At the HISS level, V2GaC (P6_3/mmc) shows a density of states N(E) averaged over approximately EF ± 0.2 eV of 0.431 states/eV per atom.
According to DFT-HSE06, a neutral Cd vacancy (5-fold site) in CdZnGeO4 (Cm) (28-atom cell) has a total spin magnetic moment of the cell of 2 μ_B and a largest atomic spin magnetic moment of 0.561 μ_B.
According to DFT-r2SCAN, Br replacing Se (Br(Se)) in Pd8Zn2Se (P4/mmm) (1 in 4) has a ΔE_sub of 1.49 eV.
At the MACE-MPA-0 (machine-learned potential) level, Ta5Pt (Cmmm) shows a mean atomic volume of 17.8 Å³/atom.
According to DFT-HSE06, Rb2PdH2 (100) (I4/mmm) (10.6 Å film) (remark: doubtful: it includes the strain energy of another functional's geometry) has a surface energy σ of 0.50 J m⁻².
According to DFT-PBEsol, La replacing Sr (La(Sr)) in Ba3SrPt (R-3m) (1 in 7) has a ΔE_sub of 1.17 eV.
At the DFT-HSE06 level, NaLi2LaP2 (11-20) (P-3m1) (10.7 Å film) shows a surface energy σ of 0.93 J m⁻².
At the DFT-r2SCAN level, Cs6OTe2 (Fm-3m) shows an a of 11.57 Å.
Experiment gives bulk LuPO4 (I41/amd) a band gap of 8.3 eV. At the WC level, LuPO4 (001) (I4_1/a) (13.7 Å film) shows a calculated minimum vertical band gap of 5.136 eV.
At the DFT-r2SCAN level, B-site Zn (site 1 of 2) in orthorhombic SnB4O7 (Pmn2_1) (1 in every 16 substituted) shows a ΔE_sub of 4.56 eV.
According to r2SCAN+D4, BaZnCdGa2 (C2) has a density of states N(E) averaged over approximately EF ± 0.4 eV of 0.422 states/eV per atom.
According to HSE03, I replacing Se (I(Se)) in La3BiSe2 (P-3m1) (1 in 8) has a density of states N(E) averaged over approximately EF ± 0.4 eV of 0.417 states/eV per atom.